crystal & space group & case & theory & remark & result \\
\hline
silylation channel of the gas-phase In(CH$_{3}$)$_{3}$ + Si$_{2}$Cl$_{6}$ reaction leading to In(SiCl$_{3}$)(CH$_{3}$)$_{2}$ + SiCl$_{3}$CH$_{3}$ & - & - & PBE0-D3(BJ)//ωB97X-D3(BJ) & not checked against measurements; a lower saddle may exist & enthalpy of the singlet transition state for step 1 of 2 relative to the separated reactants at 298 K 80.0 kJ/mol \\
Hf$_{0.5}$Zr$_{0.5}$O$_{2}$:(La,P) in the polar Pca2₁ phase, on 3.12% and 3.12% of cation sites respectively & - & stress-free, one SQS (Hf$_{15}$Zr$_{15}$LaPO$_{64}$), homogeneous switching, polar layers become spacers and spacers become polar & DFT (LDA) & the same calculation in r2SCAN+rVV10 missed its lab check; real films switch at far lower fields & E$_{c}$ (intrinsic, max. path slope, forward) 11.5 MV/cm; intrinsic coercive field for backward switching, from the steepest slope of the energy path 6.5 MV/cm \\
diamond cubic elemental silicon & Fd-3m, No. 227 & Zn$_{\mathrm{Si}}$-C$_{\mathrm{Si}}$ complex, global-minimum configuration found for each charge state & DD-r2SCAN & - & lowest principal value of the defect elastic dipole, q = -2, Fermi energy at the valence-band maximum (expansion positive) -14.7 eV; elastic dipole tensor, middle principal component, q = -2, E$_{F}$ at VBM, positive if the defect expands the lattice -14.7 eV; largest principal value of the elastic dipole tensor in charge state -2 with the Fermi level at the VBM (positive for lattice expansion) -12.6 eV \\
amorphous indium gallium zinc oxide with an atomic ratio of In:Ga:Zn = 1:3:6 & - & O atom (of a hydroxyl; neighbours Zn at 2.05 Å (which has 4 O), Zn at 2.06 Å (4 O), Zn at 2.09 Å (4 O); H at 1.005 Å; 1.0 Å from the defect) at interstitial H (charge +1; as a hydroxyl; nearest metals Zn at 2.3 Å, Zn at 2.4 Å, Zn at 2.8 Å, Zn at 2.9 Å and In at 2.9 Å) & HSE06 ΔSCF on r2SCAN geometries & a learned potential made the glass; without the cell's charged background, about 0.2 eV higher per unit of positive charge & O 1s core-level binding energy shift relative to the O average in the defect-free film 1.38 eV \\
amorphous In-Ga oxide (In:Ga = 2:1) & - & O atom (bonded to 4 In; 2.88 Å from the defect) at an O vacancy holding one H (charge +1; as H on metal; the missing O was bonded to 4 In; nearest metals In at 2.0 Å, In at 2.3 Å, In at 2.4 Å, In at 2.5 Å and In at 3.3 Å) & DFT (r2SCAN) & not checked against measurements; a learned potential made the glass; includes a lasting rearrangement of the glass; without the cell's charged background, about 0.2 eV higher per unit of positive charge; with the core hole its sign may differ & initial-state O 1s core-level binding energy shift relative to the O average in the defect-free film -0.03 eV; initial-state ΔBE(O 1s) vs. the same atom without the defect 0.01 eV \\
α-cristobalite SiO2(101) with 4.9 single silanols per nm² & - & band of the bend of OH bonded to Hf and Zr (mixed with the Zr-O stretch of OH bonded to Hf and Zr; the 3rd highest in wavenumber of 3 such; one mode per cell) at the reacting site after the step Zr-O-H* + HfCl4 → Zr-O-HfCl3* + HCl (earlier: ZrCl4 binds at O-H and loses Cl as HCl, then H2O replaces the grafted group's Cl with OH, releasing HCl (three times)), 1.6 nm² cell & rev-vdW-DF2 & such values missed their lab check in r2SCAN+rVV10; the product may have lower forms & harmonic frequency 459 cm-1 \\
lanthanum interstitial in amorphous Si$_{4}$O$_{5}$N$_{2}$ & - & q = 0, ensemble mean over amorphous models, lowest-energy site in each & PBEsol on r2SCAN geometries & not checked against measurements; a learned potential made the glass & solution energy referenced to bulk La -1.21 eV; formation energy with μ_La set to the energy of an isolated La atom -5.95 eV \\
amorphous Ga-Zn oxide (Ga:Zn = 1:1) & - & O atom (bonded to 1 Ga and 2 Zn; 3.52 Å from the defect) at interstitial H (charge +1; as a hydroxyl; nearest metals Ga at 2.4 Å, Zn at 2.6 Å, Ga at 3.2 Å, Zn at 3.4 Å and Zn at 3.6 Å) & DFT (r2SCAN) & such values missed their lab check; a learned potential made the glass; includes a lasting rearrangement of the glass & ¹⁷O quadrupolar coupling constant C_Q 4.64 MHz; electric-field-gradient (EFG) asymmetry η 0.11 \\
Pt_3/1T-PtSe$_{2}$ (monolayer) & - & best structure from the search, no reaction with the substrate & rev-vdW-DF2 & the same calculation in r2SCAN+rVV10 missed its lab check; rests on an intact structure that is metastable against reacting with the surface & cluster binding energy per atom vs. separated adatoms on the surface (positive = bound) 0.57 eV; detachment energy of one atom to an isolated adatom 1.12 eV; energy per atom relative to the bulk metal 2.11 eV \\
an O vacancy with added NH near the interface of amorphous SiO2 on amorphous InGaZnO4 & - & 0.7 Å into the amorphous InGaZnO4 from interface 2 & hybrid DFT (HSE06) & one site in one model; this method missed its lab check & defect level (+2/0) above E$_{V}$ of a-InGaZnO$_{4}$ 1.48 eV \\
beta-trisilicon tetranitride & - & P$_{\mathrm{Si}}$-Ge$_{\mathrm{Si}}$ complex, spin-1/2 center with charge 0 and roughly C1 symmetry & DD-PBE0 on HSE06 geometries & this charge is never the stable one & integrated spin density summed over all Ge sites 0.37 electrons; integrated spin density summed over all N sites 0.46 electrons; integrated spin density summed over all P sites 0.05 electrons; integrated spin density summed over all Si sites 0.12 electrons \\
gaseous ZrCl3(hfac)⁺ & - & doublet, cation of: trichloro(hexafluoroacetylacetonato)zirconium & ωB97X-D3(BJ) & - & zero-point energy correction 1.955 eV \\
one Nb atom on free-standing monolayer 1H-MoTe2 with one Mo vacancy & - & - & RPBE on r2SCAN+rVV10 geometries & not checked against measurements; leaving the opening costs more & barrier to cross the sheet from its most stable binding site 7.04 eV \\
hydroxylated α-Al2O3(0001), with 15.3 bridging OH per nm² & - & Zr atom (in ClZr; bonded to Cl, and to 3 O of the surface) of the adsorbed product of the step O-H* + (O)2ZrCl2* → (O)3ZrCl* + HCl (earlier: ZrCl4 binds at O-H and loses Cl as HCl, then the grafted group loses Cl as HCl to another O-H), coverage 0.73 per nm² & r2SCAN ΔSCF on r2SCAN+rVV10 geometries & not checked against measurements; the product may have lower forms; less sure for a transition metal in a compound & Zr 3d5/2 CLS relative to Zr coordinated to 4 Cl in an isolated ZrCl$_{4}$ molecule -3.88 eV; ΔBE_initial(Zr 3d5/2) vs. Zr bonded to 4 Cl in ZrCl$_{4}$(g) -3.28 eV; screening contribution to the Zr 3d5/2 binding energy shift with respect to Zr bound to 4 Cl atoms in gaseous ZrCl$_{4}$ -0.60 eV \\
antipolar Pbca phase of HfO$_{2}$ with Sc substituted on 6.25% of the cation sites and 1.56% of the O sites vacant for charge compensation & - & Hf$_{30}$Sc$_{2}$O$_{63}$ SQS supercell, one configuration, matched to the polar phase's (111) plane at +2% biaxial strain, own lowest-energy orientation & DFT (r2SCAN) & not checked against measurements & shortest edge length of the pseudo-cubic unit cell 5.063 Å; intermediate pseudocubic lattice parameter 5.104 Å; largest pseudocubic lattice parameter 5.281 Å \\
cubic boron monoarsenide & F-43m, No. 216 & Ag$_{\mathrm{i}}$, using elemental reference phases for the atomic chemical potentials & hybrid DFT (HSE06) & a lower state may be missing; not checked against measurements & defect formation enthalpy with the Fermi energy at midgap 6.40 eV; stable charge state q at midgap E$_{F}$ 1 e; formation energy in the +1 charge state with the Fermi level at the valence band maximum 5.48 eV \\
AlEt3 adsorbed on bare GaN(10-10) & - & coverage 1.01 per nm², reacted: split into AlC2H5 (on Ga and N) and 2 × C2H5 (on Ga), 2 Al-C bonds opened & HSE06-D3//r2SCAN+rVV10 & not checked against measurements; counts from the monomer, though the vapour can be largely dimers; other products may be lower & reactive adsorption energy E$_{ads}$ vs. gas-phase adsorbate (more negative = stronger binding) -4.04 eV \\
diamond-cubic Ge & Fd-3m & Pt on Ge's site, at the measured lattice, charge +1, spin 1/2, about C3v symmetry, nucleus: Ge with 4 Ge at 2.45 Å, 7.97 Å from the atom with the most spin, mean of 3 alike & PBEsol on HSE06 geometries & sensitive to the k-mesh; rough, as it's sensitive to the k-mesh; the isotropic part lacks core polarization & a$_{iso}$(⁷³Ge) -9.05 MHz; ⁷³Ge dipolar hyperfine constant T (A∥ = a$_{iso}$ + 2T) -0.54 MHz \\
amorphous InZnO_x (In/Zn = 1/2) & - & O atom (bonded to 1 In and 3 Zn; 3.43 Å from the defect) at interstitial H (charge -1; as a hydroxyl; nearest metals Zn at 2.4 Å, Zn at 2.4 Å, In at 2.6 Å, In at 2.7 Å and Zn at 2.7 Å) & LAK on r2SCAN geometries & such values missed their lab check; a learned potential made the glass; it may ionize in a larger cell; metals trap two of the electrons, and in HSE06 such forms are almost never as stable as charge +1; includes a lasting rearrangement of the glass & ¹⁷O quadrupolar coupling constant C_Q 2.03 MHz \\
platinum dialuminide (PtAl$_{2}$) & Fm-3m, No. 225 & fluorite structure, [100] tension superimposed on a constant hydrostatic tension of 2 GPa, other stress components relaxed, stress and strain relative to the hydrostatic state & DFT (r2SCAN) & past the first instability in r2SCAN & ΔV/V$_{0}$ at 10% tensile strain 2.1 %; ΔV/V$_{0}$ at 12.5% tensile strain 2.5 %; ΔV/V$_{0}$ at 15% tensile strain 3.0 %; ΔV/V$_{0}$ at 17.5% tensile strain 3.5 %; ΔV/V$_{0}$ at 20% tensile strain 4.0 %; ΔV/V$_{0}$ at 22.5% tensile strain 4.7 % \\
solid Fe(C15H19O)(C5H5) (C15H19O has SMILES c1c[cH-]c(OC2C3CC4CC(C3)CC2C4)c1) & - & P21/c molecular crystal with 4 formula units in the primitive unit cell & rev-vdW-DF2 & - & average length of the Fe–C bonds 2.041 Å; min. intermol. C-H dist. 2.61 Å; shortest intermolecular hydrogen–hydrogen contact distance 2.07 Å; min. intermol. O-H dist. 2.46 Å; min. intermol. Fe-C dist. 4.39 Å \\
slab model of the orthorhombic Pbcn ZrO$_{2}$ (010) surface (free-standing, 6 cation layers) & - & Miller indices referred to a 5.0 × 5.6 × 5.2 Å cell, 2 H$_{2}$O adsorbed per 26 Å² surface cell on each side & r2SCAN+rVV10 & the same calculation in HSE06 missed its lab check; the Pbcn crystal isn't quite a minimum; it may have no barrier to the lower form; sensitive to the arrangement of H; only metastable; the k-mesh can miss a band edge & IE from the bulk valence band edge (two-face mean) 6.29 eV \\
graphene (free-standing) with a divacancy whose 4 rim atoms are N instead of C, plus one Si atom & - & position: landing site & r2SCAN+rVV10 & - & distance from the midplane of the sheet 0.46 Å; Bader charge on Si 2.26 e; μ_Si (PAW sphere) 0.22 μ_B; shortest guest–sheet Si–N distance 1.89 Å; maximum atomic displacement in the sheet 0.24 Å \\
polar orthorhombic (Pca21) HfO$_{2}$ with Lu on 6.25% of the cation sites and compensating vacancies on 1.56% of the O sites & - & (001) film, equibiaxial strain +2%, one SQS realization, cell contents Hf$_{30}$Lu$_{2}$O$_{63}$ & r2SCAN+rVV10 & - & ρ 10.150 g/cc; effective polar-mode frequency 284 cm-1 \\